DFT results

[PET-OMAD-S (machine-learned potential)] Cd2HgS3 [P3m1], ε_biax = +1% in the (0001) plane: lowest optical phonon at the zone centre (negative if imaginary) = 26.73 cm⁻¹
[DFT (PBE)] Ga2AlSb3 [I-4m2]: shear modulus (Hill average) = 29.16 GPa, Young's modulus (Hill average) = 72.40 GPa, elastic constant C11 = 90.31 GPa, elastic constant C12 = 17.04 GPa, elastic constant C13 = 32.89 GPa
[DFT (PBE)] ordered VW0.5Mo0.5Se4 [P-6m2]: density of states within about 0.4 eV of the Fermi level = 0.249 states/eV per atom, spin polarisation near the Fermi level = -23.24 %, largest spin moment on one atom = 1.256 μB
[DFT (PBE)] GaNbC2 [P63mc]: hole mass (harmonic mean over directions) = 0.731 m_e, shear modulus (Hill average) = 57.62 GPa, Young's modulus (Hill average) = 153.4 GPa, elastic constant C11 = 262.5 GPa, elastic constant C12 = 124.8 GPa
[DFT (PBE)] SnGe2Se2Te [P3m1], -0.75% uniaxial strain parallel to [11-20]: volume = 26.5 Å³/atom
[DFT (PBE)] Hg [P6/mmm], -1.6% uniaxial strain parallel to [0001] (remark: doubtful): density of states within about 0.2 eV of the Fermi level = 0.146 states/eV per atom
[DFT (PBE)] Re2MoO9 [Cmmm]: density = 5.621 g/cm³, lattice constant a = 7.397 Å, lattice constant b = 12.88 Å, lattice constant c = 3.798 Å, mean distance from the Re site to its 6 nearest neighbours = 1.898 Å
[PET-OMat-S (machine-learned potential)] Ga2AlAs3 [Cc]: shear modulus (Hill average) = 39.38 GPa, Young's modulus (Hill average) = 97.46 GPa, highest zone-centre vibration of the computed cell = 340.6 cm⁻¹, energy relative to the Imm2 order = 0.052 meV/atom
[DFT (PBE)] Li2BC2 [I4/mmm], with the lattice vectors of Ga2BC2: calculated band gap = 0.00 eV
[DFT-LDA] TaSiC2 [Pm], ε_biax = -2% in the (001) plane: calculated band gap = 0.00 eV
[PBE+U] GdRh3Si7 [R-3c]: volume = 15.4 Å³/atom
[HSE06@PBE] HfZrO4 [P-4m2], -2% uniaxial strain along [001]: calculated band gap = 6.10 eV
[PBE+U] La2NiSnO6 [P21/c], +1.5% biaxial strain in the (001) plane: largest spin moment on one atom = 1.735 μB
[DFT (PBEsol)] Fe3Co2Pt [P-3m1]: net magnetic moment = 2.06 μB/atom
[DFT (PBE)] CaCdZn6S8 [P-42m]: calculated smallest direct gap = 1.869 eV
[DFT-LDA] wurtzite AlAs [P6_3mc], under uniaxial strain of +1.5% in the [1-100] direction, other dimensions fixed: mean distance to the nearest neighbour = 2.453 Å, shortest distance from Al to its first shell of neighbours = 2.453 Å, longest distance from Al to its first shell of neighbours = 2.461 Å